{"formula": "Ta at the Σ5 (001) twist GB in fcc Cu", "case": "solute swapped for a Cu atom 2.8 Å from the plane of the boundary, one per 0.64 nm² of boundary area", "xc": "DFT-r2SCAN", "remark": "this method missed its lab check", "ΔE_seg (bulk Cu substitutional reference, negative = exothermic segregation) [eV]": -0.18}